Computed values

Within r2SCAN molecular dynamics, one impact of a neutral 6.8 eV Xe atom on clean (111)-oriented platinum surface (incident at 30° from the normal, on a line that passes 0.39 Å from Pt at the top and 0.99 Å from Pt 2.3 Å below the top, slab at 0 K, depths below the host's highest atom, negative above it) (remark: one trajectory, not a mean) is found to have a projectile depth d(t = 130.6 fs) of -2.05 Å, a projectile depth d(t = 172.6 fs) of -2.65 Å, a projectile depth d(t = 208.6 fs) of -3.21 Å, a projectile depth d(t = 244.6 fs) of -3.76 Å and a projectile depth d(t = 280.6 fs) of -4.31 Å.
Within r2SCAN molecular dynamics, one impact of a neutral 5 eV Cl atom on clean (111)-oriented copper surface (θi = 0° from the normal, aim point 0.1 Å off the topmost Cu, impact parameter b = 0.10 Å (top Cu) and 1.36 Å (Cu, 2.1 Å deep), T_slab = 0 K, depth = 0 at the topmost host atom, positive downward) (remark: one trajectory, not a mean) is found to have a projectile depth d(t = 102.3 fs) of -2.76 Å, a projectile depth d(t = 142.5 fs) of -2.83 Å, a projectile depth d(t = 172.9 fs) of -2.46 Å, a projectile depth d(t = 198.4 fs) of -1.96 Å, a projectile depth d(t = 242.8 fs) of -2.18 Å and a projectile depth d(t = 283 fs) of -2.06 Å.
One impact of a neutral 5 eV H atom on bare W(110) (incident along the normal, aimed at a point 0.1 Å from the highest W atom, on a line that passes 0.10 Å from W at the top and 1.48 Å from W 2.1 Å below the top, slab at 0 K, depths below the host's highest atom, negative above it) was studied in r2SCAN molecular dynamics (remark: one trajectory, not a mean; leaves out the loss to the electrons, which may be larger), where its projectile depth d(t = 0.3 fs) equals -2.86 Å, its projectile depth d(t = 2.2 fs) equals -2.22 Å, its projectile depth d(t = 3.9 fs) equals -1.59 Å, its projectile depth d(t = 5.9 fs) equals -1.09 Å, its projectile depth d(t = 6.8 fs) equals -1.22 Å and its projectile depth d(t = 8.7 fs) equals -1.86 Å.
Within r2SCAN molecular dynamics, one impact of a neutral 14 eV Ar atom on (0001)-oriented graphite (polar angle of incidence 45°, impact parameters of 1.90 Å and 1.47 Å with respect to two first-layer C atoms, surface temperature 0 K, depth counted downward from the top host atom) (remark: one trajectory, not a mean) is found to have a projectile depth d(t = 46.1 fs) of -1.62 Å, a projectile depth d(t = 58.3 fs) of -1.83 Å, a projectile depth d(t = 70.2 fs) of -2.13 Å, a projectile depth d(t = 82 fs) of -2.47 Å, a projectile depth d(t = 93.7 fs) of -2.81 Å and a projectile depth d(t = 105.5 fs) of -3.16 Å.